indium telluride InTe (Fm-3m), (111)-plane biaxial strain: +1.2%
functional: WC
electronic DOS in a window of about ±0.2 eV centered on the Fermi energy: 0.498 states/eV per atom
average electron speed at the Fermi level: 9.410 10⁵ m/s

scandium nickel carbide ScNiC2 (Amm2)
functional: DFT-HSE06
electronic DOS in a window of about ±0.2 eV centered on the Fermi energy: 0.171 states/eV per atom
average electron speed at the Fermi level: 5.324 10⁵ m/s
arithmetic mean of the Voigt and Reuss shear moduli: 109.5 GPa
E_VRH: 274.4 GPa
Poisson's ratio from the Hill-averaged bulk and shear moduli: 0.253
isotropic aggregate V_P: 8.097 km s⁻¹

intermetallic NbPtAl2 (P4/mmm), +1.5% [001] uniaxial strain, lateral dimensions fixed
functional: DFT-PBEsol
electronic DOS in a window of about ±0.2 eV centered on the Fermi energy: 0.467 states/eV per atom
average electron speed at the Fermi level: 4.216 10⁵ m/s
elastic strain energy: 2.111 meV atom⁻¹
σ (uniaxial, tension positive): 2.666 GPa

HfSTe (P-3m1)
functional: DFT-HSE06
electronic DOS in a window of about ±0.2 eV centered on the Fermi energy: 0.202 states/eV per atom

silver lead telluride Ag2PbTe3 (Imm2)
functional: SOGGA
electronic DOS in a window of about ±0.2 eV centered on the Fermi energy: 0.377 states/eV per atom

Zr5Si (R32)
functional: rMS-RPBEl
electronic DOS in a window of about ±0.2 eV centered on the Fermi energy: 0.928 states/eV per atom

CaAuAs (P-6m2)
functional: mBEEF
electronic DOS in a window of about ±0.2 eV centered on the Fermi energy: 0.241 states/eV per atom
average electron speed at the Fermi level: 4.554 10⁵ m/s

titanium gallium nitride Ti6Ga2N (I4/mmm)
functional: DFT (LDA)
electronic DOS in a window of about ±0.2 eV centered on the Fermi energy: 1.262 states/eV per atom

WC-type RuB
functional: DFT-HSE06
electronic DOS in a window of about ±0.2 eV centered on the Fermi energy: 0.189 states/eV per atom
average electron speed at the Fermi level: 9.504 10⁵ m/s

intermetallic Au3InAl2 (P4/mmm)
functional: DFT-HSE06
electronic DOS in a window of about ±0.2 eV centered on the Fermi energy: 0.319 states/eV per atom

Al3GaN2As2 (Cmm2)
functional: DFT-r2SCAN
electronic DOS in a window of about ±0.2 eV centered on the Fermi energy: 0.123 states/eV per atom

intermetallic HfVW (P3m1), lattice fixed to that of TiVW
functional: DFT-PBEsol
electronic DOS in a window of about ±0.2 eV centered on the Fermi energy: 1.094 states/eV per atom
average electron speed at the Fermi level: 3.452 10⁵ m/s
isotropically averaged Drude plasma energy: 5.859 eV
unscreened plasma energy in the basal plane: 5.598 eV
Drude ħω_p (c-axis component): 6.348 eV
product of resistivity and electron mean free path, averaged over directions: 6.397 10⁻¹⁶ Ω m²

Pb2FeWO6 (Fm-3m)
functional: DFT (LDA)
electronic DOS in a window of about ±0.2 eV centered on the Fermi energy: 0.238 states/eV per atom
spin polarization P close to the Fermi level: -99.97 %
highest spin moment of any atom: 3.644 Bohr magnetons

Fe (Fm-3m)
functional: DFT-PBEsol
remark: doubtful
electronic DOS in a window of about ±0.2 eV centered on the Fermi energy: 1.601 states/eV per atom
average electron speed at the Fermi level: 3.775 10⁵ m/s
arithmetic mean of the Voigt and Reuss shear moduli: 196.1 GPa
E_VRH: 488.5 GPa
second-order elastic constant C11: 476.0 GPa
second-order elastic constant C12: 242.8 GPa
measured: Fe (bcc, Im-3m): shear modulus = 81 GPa; Fe (ferrite (bcc), Im-3m): Young's modulus = 211 GPa (293 K, dynamic technique)

intermetallic Nb6VAl (Cmmm)
functional: BLYP
electronic DOS in a window of about ±0.2 eV centered on the Fermi energy: 1.107 states/eV per atom

AgSn2Te3 (Immm), +3% uniaxial strain along [010], other dimensions held
functional: HSE03
electronic DOS in a window of about ±0.2 eV centered on the Fermi energy: 0.380 states/eV per atom
elastic strain energy: 7.066 meV atom⁻¹
σ (uniaxial, tension positive): 2.476 GPa

ScRhPt2 (P4/mmm), -1% uniaxial strain along [100]
functional: DFT-PBEsol
electronic DOS in a window of about ±0.2 eV centered on the Fermi energy: 0.803 states/eV per atom
average electron speed at the Fermi level: 4.378 10⁵ m/s
elastic strain energy: 1.075 meV atom⁻¹
σ (uniaxial, tension positive): -2.236 GPa

TiPtS3Se (P3m1), (0001)-plane biaxial strain: +0.8%
functional: DFT (LDA)
electronic DOS in a window of about ±0.2 eV centered on the Fermi energy: 0.339 states/eV per atom
elastic strain energy: 1.213 meV atom⁻¹
mean in-plane normal stress in the tension-positive convention: 1.391 GPa

ScAuZn2 (Fm-3m)
functional: DFT-r2SCAN
electronic DOS in a window of about ±0.2 eV centered on the Fermi energy: 0.278 states/eV per atom
average electron speed at the Fermi level: 6.940 10⁵ m/s
isotropically averaged Drude plasma energy: 4.738 eV
product of resistivity and electron mean free path, averaged over directions: 15.67 10⁻¹⁶ Ω m²

MnPbSeTe (Pmn2_1)
functional: DFT (LDA)
remark: not the ground state
electronic DOS in a window of about ±0.2 eV centered on the Fermi energy: 0.439 states/eV per atom
spin polarization P close to the Fermi level: -37.15 %
highest spin moment of any atom: 3.953 Bohr magnetons

intermetallic ZrTiAgIn (P4mm)
functional: mBEEF
electronic DOS in a window of about ±0.2 eV centered on the Fermi energy: 0.876 states/eV per atom
average electron speed at the Fermi level: 3.008 10⁵ m/s

hafnium niobium vanadium nitride Hf2NbVN2 (Pm)
functional: rMS-RPBEl
electronic DOS in a window of about ±0.2 eV centered on the Fermi energy: 0.373 states/eV per atom

intermetallic YScCdAg (F-43m)
functional: DFT-PBEsol
electronic DOS in a window of about ±0.2 eV centered on the Fermi energy: 1.012 states/eV per atom
average electron speed at the Fermi level: 3.286 10⁵ m/s
arithmetic mean of the Voigt and Reuss shear moduli: 25.53 GPa
E_VRH: 68.82 GPa
second-order elastic constant C11: 94.63 GPa
second-order elastic constant C12: 65.83 GPa

intermetallic Co4Ni5 (I4/mmm)
functional: DFT-r2SCAN
electronic DOS in a window of about ±0.2 eV centered on the Fermi energy: 0.995 states/eV per atom
spin polarization P close to the Fermi level: -72.68 %
highest spin moment of any atom: 1.949 Bohr magnetons